Calculated properties

vdW-DF-C09 run on α-PtO2 in P-3m1, #164 finished: V/N = 11.1 Å³ per atom
PET-MAD-S 1.6+D3(BJ) (machine-learned potential) run on TlGaS2 in P3m1 finished: ΔEf = -0.51 eV atom⁻¹
r2SCAN meta-GGA run on lautite (CuAsS) finished: near-Fermi-level density of states (DOS, window half-width ≈ 0.4 eV) = 0.076 states/eV per atom
GGA-PBEsol run on Mg2AuZnSn2 in R3m, #160, Mn replacing Mg (Mn_Mg) (4-fold site), 1 in 8 finished: a-axis lattice constant = 4.496 angstrom, c lattice constant = 22.05 angstrom, average distance from the dopant site to its 4 nearest neighbors = 2.715 angstrom, volume change per atom = -1.252 %
GGA-PBE run on 1T-HfS2 finished: electron effective mass m* = 0.56 mₑ
GGA-PBEsol run on ordered Mg0.5Cd0.5Te0.75Se0.25 in C2, #5 finished: theoretical density = 4.769 g/cm3, average nearest-neighbor distance = 2.678 angstrom, a-axis lattice constant = 14.20 angstrom, cell length b = 6.345 angstrom, c lattice constant = 6.348 angstrom, cell angle beta (conventional cell) = 116.5 °
DFT-LDA run on GaSb, (110)-oriented slab, about 9 Å thick finished: theoretical minimum direct energy gap = 0.973 eV
LAK run on CdPbSeTe in P3m1, #156, (11-20) facet, 4.6 Å film finished: electron affinity = 3.06 eV
PBE+D3 run on LiH in Fm-3m, (110) surface, 9.9 Å film finished: theoretical band gap = 2.93 eV
GGA-PBEsol run on ordered In0.8Ga0.2P0.2As0.8 in Imm2, #44, (010) facet, 8.4 Å film finished: ionization energy = 4.89 eV
GGA-PBEsol run on La2SO6 in C2/c, #15, (001) facet, 7.9 Å film finished: theoretical minimum direct energy gap = 4.126 eV; vs experimental value: bulk La2SO6 (monoclinic, C2/c): band gap = 5.3 eV
revTPSS run on tetragonal YOF in P4/nmm, (100) surface, 9.5 Å film (remark: doubtful: it includes the strain energy of another functional's geometry) finished: surface energy γ = 1.06 J/m^2
HSE06 hybrid DFT run on ZrSe2, two-dimensional (2D) nanosheet finished: ionization energy = 6.01 eV
GGA-PBE run on ordered ZnS0.8Te0.2 in I-4m2, #119 finished: directionally averaged hole effective mass (harmonic mean) = 0.471 mₑ, arithmetic mean of the Voigt and Reuss shear moduli = 29.85 GPa, isotropic Young's modulus in the Voigt–Reuss–Hill (VRH) scheme = 77.55 GPa, elastic stiffness c11 = 114.5 GPa, elastic stiffness c12 = 29.17 GPa
revPBE run on rock-salt SnP, (001) facet, 16.8 Å film finished: near-Fermi-level density of states (DOS, window half-width ≈ 0.2 eV) = 0.485 states/eV per atom
LAK run on Sn3Ge5 in P-43m finished: theoretical band gap = 0.00 eV